| formula | symmetry | theory | bulk modulus B [GPa] |
|---|---|---|---|
| rhombohedral Ti₂V₂C₃N | R-3m, no. 166 | SevenNet-l3i5 (machine-learned potential) | 290 |
| delafossite silver indium oxide | R-3m, no. 166 | PBEsol | 124 |
| BaCaMnCoO5 | I4/mmm | PET-OMat-S (machine-learned potential) | 110 |
| tetragonal MgTl₂SiTe₄ | I-42m, no. 121 | PBEsol | 27 |